Q: What does r2SCAN+rVV10 give for F adsorbed on clean RuAl(110), coverage 12.0 nm⁻² (1.00 nm² supercell) (remark: a rebuilt layer, which a real surface needn't reach; r2SCAN+rVV10's magnetism here may be an artefact)?
A: The mean Bader charge before the modification (lifted surface Al bonded to 3 F of the added atoms) is 1.72 e, the mean Bader charge after the modification (lifted surface Al bonded to 3 F of the added atoms) is 2.33 e, the mean length of the intact back bonds to Ru before the modification (lifted surface Al bonded to 3 F of the added atoms) is 2.578 Å and the mean length of the intact back bonds to Ru after the modification (lifted surface Al bonded to 3 F of the added atoms) is 2.633 Å.

Q: What does r2SCAN+rVV10 give for amorphous HfO2 with 6.7 OH per nm², after adsorbing 6.7 HCl per nm² (1.20 nm² cell) (remark: a rebuilt layer, which a real surface needn't reach; one patch of a glass that a learned potential made)?
A: The mean Bader charge before the modification (surface Hf bonded to 1 Cl of the added atoms) is 2.69 e, the mean Bader charge after the modification (surface Hf bonded to 1 Cl of the added atoms) is 2.68 e, the mean length of the intact back bonds to O before the modification (surface Hf bonded to 1 Cl of the added atoms) is 2.113 Å and the mean length of the intact back bonds to O after the modification (surface Hf bonded to 1 Cl of the added atoms) is 2.142 Å.

Q: What does r2SCAN+rVV10 give for initially bare α-quartz SiO2(0001), closed by siloxane bridges, after adsorbing 7.0 HCl per nm² (1.44 nm² cell) (remark: a rebuilt layer, which a real surface needn't reach)?
A: The mean Bader charge before the modification (surface O bonded to 1 H of the added atoms) is -1.67 e, the mean Bader charge after the modification (surface O bonded to 1 H of the added atoms) is -1.47 e, the mean length of the intact back bonds to Si before the modification (surface O bonded to 1 H of the added atoms) is 1.609 Å and the mean length of the intact back bonds to Si after the modification (surface O bonded to 1 H of the added atoms) is 1.605 Å.

Task: estimate the r2SCAN+rVV10 result for a reorganized amorphous InGaZnO4 surface with OH termination after HCl adsorption to a coverage of 5.2 nm⁻² (1.16 nm² supercell) (remark: a rebuilt layer, which a real surface needn't reach; one patch of a glass that a learned potential made).
Answer: mean Bader charge before the modification (surface Zn bonded to 1 Cl of the added atoms) 1.34 e, mean Bader charge after the modification (surface Zn bonded to 1 Cl of the added atoms) 1.32 e, mean length of the intact back bonds to O before the modification (surface Zn bonded to 1 Cl of the added atoms) 1.968 Å and mean length of the intact back bonds to O after the modification (surface Zn bonded to 1 Cl of the added atoms) 1.998 Å

Q: What does r2SCAN+rVV10 give for initially bare bixbyite In2O3(111), after adsorbing 0.6 HF per nm² (1.78 nm² cell)?
A: The mean Bader charge before the modification (surface O bonded to 1 H of the added atoms) is -1.24 e, the mean Bader charge after the modification (surface O bonded to 1 H of the added atoms) is -1.25 e, the mean length of the intact back bonds to In before the modification (surface O bonded to 1 H of the added atoms) is 2.138 Å and the mean length of the intact back bonds to In after the modification (surface O bonded to 1 H of the added atoms) is 2.316 Å.

Q: What does r2SCAN+rVV10 give for initially bare bixbyite Y2O3(111), after adsorbing 1.5 HCl per nm² (1.94 nm² cell)?
A: The mean Bader charge before the modification (surface O bonded to 1 H of the added atoms) is -1.44 e, the mean Bader charge after the modification (surface O bonded to 1 H of the added atoms) is -1.36 e, the mean length of the intact back bonds to Y before the modification (surface O bonded to 1 H of the added atoms) is 2.198 Å and the mean length of the intact back bonds to Y after the modification (surface O bonded to 1 H of the added atoms) is 2.418 Å.

Q: What does r2SCAN+rVV10 give for Si0.5Ge0.5(100)(2×1) with one H per dimer atom, after H-to-Br exchange of 1.6 H/nm² (1.23 nm² supercell) (remark: one random arrangement of the alloy)?
A: The mean Bader charge before the modification (surface Si bonded to 1 Br of the added atoms) is 0.81 e, the mean Bader charge after the modification (surface Si bonded to 1 Br of the added atoms) is 0.66 e, the mean length of the intact back bonds to Ge, Si before the modification (surface Si bonded to 1 Br of the added atoms) is 2.395 Å and the mean length of the intact back bonds to Ge, Si after the modification (surface Si bonded to 1 Br of the added atoms) is 2.395 Å.

Q: What does r2SCAN+rVV10 give for initially clean Ag(100) after adsorption of 9.0 Br atoms per nm² (1.33 nm² supercell) (remark: a rebuilt layer, which a real surface needn't reach)?
A: The mean Bader charge before the modification (surface Ag bonded to 2 Br of the added atoms) is -0.02 e, the mean Bader charge after the modification (surface Ag bonded to 2 Br of the added atoms) is 0.22 e, the mean length of the intact back bonds to Ag before the modification (surface Ag bonded to 2 Br of the added atoms) is 2.871 Å and the mean length of the intact back bonds to Ag after the modification (surface Ag bonded to 2 Br of the added atoms) is 2.890 Å.

Task: estimate the r2SCAN+rVV10 result for initially bare α-Al2O3(0001), after adsorbing 5.1 HBr per nm² (1.37 nm² cell).
Answer: mean Bader charge before the modification (surface O bonded to 1 H of the added atoms) -1.71 e, mean Bader charge after the modification (surface O bonded to 1 H of the added atoms) -1.53 e, mean length of the intact back bonds to Al before the modification (surface O bonded to 1 H of the added atoms) 1.791 Å and mean length of the intact back bonds to Al after the modification (surface O bonded to 1 H of the added atoms) 1.969 Å

Q: What does r2SCAN+rVV10 give for a MgO(100) slab with 17.0 HF per nm² adsorbed on its originally bare surface (1.41 nm² supercell) (remark: a rebuilt layer, which a real surface needn't reach)?
A: The mean Bader charge before the modification (lifted surface O bonded to 1 H of the added atoms) is -1.74 e, the mean Bader charge after the modification (lifted surface O bonded to 1 H of the added atoms) is -1.45 e, the mean length of the intact back bonds to Mg before the modification (lifted surface O bonded to 1 H of the added atoms) is 2.098 Å and the mean length of the intact back bonds to Mg after the modification (lifted surface O bonded to 1 H of the added atoms) is 2.058 Å.

Q: What does r2SCAN+rVV10 give for the β-Ga2O3 (010) facet (fluorinated, rearranged, F in terminal and bridging positions) after an areal HF uptake of 5.8 nm⁻² (1.37 nm² supercell) (remark: a rebuilt layer, which a real surface needn't reach)?
A: The mean Bader charge before the modification (surface Ga bonded to 1 F of the added atoms) is 2.08 e, the mean Bader charge after the modification (surface Ga bonded to 1 F of the added atoms) is 2.13 e, the mean length of the intact back bonds to F, O before the modification (surface Ga bonded to 1 F of the added atoms) is 1.962 Å and the mean length of the intact back bonds to F, O after the modification (surface Ga bonded to 1 F of the added atoms) is 1.943 Å.

Task: estimate the r2SCAN+rVV10 result for initially clean Ir(111) after adsorption of 3.9 F atoms per nm² (0.76 nm² supercell).
Answer: mean Bader charge before the modification (surface Ir bonded to 1 F of the added atoms) -0.07 e, mean Bader charge after the modification (surface Ir bonded to 1 F of the added atoms) 0.37 e, mean length of the intact back bonds to Ir before the modification (surface Ir bonded to 1 F of the added atoms) 2.699 Å and mean length of the intact back bonds to Ir after the modification (surface Ir bonded to 1 F of the added atoms) 2.720 Å